Calculated properties

compound	symmetry	case	functional	nearest W–Cu separation [Å]	W off-site displacement [Å]
cubic Cu	Fm-3m, #225	Al-W complex formed by replacing two Cu atoms with one Al and one W, 108-site supercell, 2.66 Å apart, on lattice sites 2.53 Å apart, sharing 4 host neighbours	r²SCAN	2.55	0.05